compound & space group & theory & enthalpy of formation [eV atom⁻¹] \\
\hline
CoPt$_5$ & Amm2 & GGA-PBEsol & 0.03 \\